Crystal	Space group	Case	Functional	Remark	Result	observed
yttrium iridium hydride (YIrH<sub>6</sub>)	R-3m	-	r2SCAN	doubtful	electron effective mass 0.66 m0	-
Mg2HfTiN4	P2/m	-	PBEsol	-	volume per atom 10.4 Å3/atom	-
ordered Sn<sub>0.25</sub>Ge<sub>0.125</sub>Si<sub>0.625</sub>	P3m1	-	PBEsol	-	lowest optical-branch frequency at the BZ center (negative for an imaginary mode) 44.71 1/cm	-
Zr<sub>3</sub>Zn intermetallic	Pm-3n	-	PET-OMAD-S (machine-learned potential)	-	E<sub>f</sub> -0.12 eV atom⁻¹	-
ordered Mg<sub>0.2</sub>Hg<sub>0.8</sub>O	I-4	-	LDA	-	volume per atom 15.8 Å3/atom	-
NaAsCO	R-3	-	HLE17	-	direction-averaged hole mass m<sub>h</sub> (harmonic mean) 2.540 m0	-
SrGeF<sub>6</sub>	Fm-3m	-	M08-HX	-	calculated direct band gap 12.13 eV	-
CrAuTe4	P2/m	-	optPBE-vdW	not the ground state	electronic DOS in a window of about ±0.2 eV centered on the Fermi energy 0.305 states/eV per atom; spin polarization around the Fermi energy -27.38 %; max. atomic spin moment m<sub>s</sub> 2.922 μB	-
ordered BBr<sub>0.5</sub>I<sub>2.5</sub>	Pm	at 2 GPa	B1WC	-	calculated E<sub>gap</sub> 3.38 eV	-
CuCNTe	R3m	-	evGW0@r2SCAN	-	calculated E<sub>gap</sub> 2.65 eV	-
SrErIr<sub>4</sub> intermetallic	F-43m	-	PBEsol	doubtful	electronic DOS in a window of about ±0.2 eV centered on the Fermi energy 1.839 states/eV per atom; spin polarization around the Fermi energy -53.51 %	-
Re2N	P63/mmc	-	TM	-	volume per atom 11.4 Å3/atom	-
Mg3ScAg4	P4/mmm	-	SOGGA	-	volume per atom 18.0 Å3/atom	-
magnesium cadmium mercury selenide (MgCdHg<sub>2</sub>Se<sub>4</sub>)	I-42m	-	MS-B86bl	doubtful: it includes the strain energy of another functional's geometry	E<sub>f</sub> -0.54 eV atom⁻¹	-
tin indium nitride (Sn<sub>3</sub>InN)	Pm-3m	-	HISS	without LO-TO splitting	highest phonon wavenumber at q = 0 (without LO–TO splitting) 103 1/cm	-
Al<sub>2</sub>Ga<sub>3</sub>P<sub>2</sub>Sb<sub>3</sub>	R3m	-	r2SCAN+D3(BJ)	-	direction-averaged hole mass m<sub>h</sub> (harmonic mean) 0.169 m0	-
Rh3NiGa2	Cmmm	-	HSE06	-	magnetic moment 0.31 μB/atom	-
MgGe2	R-3m	-	r2SCAN	-	volume per atom 20.6 Å3/atom	-
La<sub>2</sub>CuAu intermetallic	R-3m	on the lattice of La2PtAu	PBEsol	-	electronic DOS in a window of about ±0.2 eV centered on the Fermi energy 1.693 states/eV per atom; average band velocity magnitude at E<sub>F</sub> 2.009 10⁵ m/s; Drude plasma energy ħω_p averaged over directions 2.967 eV; in-plane Drude plasma frequency 2.748 eV; c-axis Drude plasma frequency 3.365 eV; mean ρ<sub>0</sub> × λ over crystal directions 17.58 10⁻¹⁶ Ω m²	-
ordered Zr<sub>0.5</sub>Ti<sub>0.5</sub>Te<sub>2</sub>	P2/m	-3% uniaxial strain along [001], other dimensions held	LDA	doubtful	electronic DOS in a window of about ±0.2 eV centered on the Fermi energy 0.383 states/eV per atom	-
zinc-blende AlSb	-	-1% uniaxial strain along [110]	PBEsol	-	lowest optical-branch frequency at the BZ center (negative for an imaginary mode) 311.8 1/cm; directionally averaged lattice thermal conductivity κ<sub>L</sub> at 300 K 42.51 W/m·K; isotopically pure lattice thermal conductivity κ<sub>pure</sub> at 300 K, averaged over x, y and z 43.45 W/m·K	unstrained AlSb (cubic, F-43m): thermal conductivity 0.57 W/(cm K) (300 K)
TiNb<sub>2</sub>Mo intermetallic	Fm-3m	-	r2SCAN	-	cell parameter a 6.475 Å; density ρ 8.065 g/cc; average nearest-neighbor distance 2.804 Å	-
WTa3	Cmmm	-	PBEsol	-	volume per atom 17.1 Å3/atom	-
potassium silver titanium fluoride (KAgTiF<sub>6</sub>)	P312	-	SevenNet-l3i5+D3(BJ) (machine-learned potential)	-	volume per atom 17.3 Å3/atom	-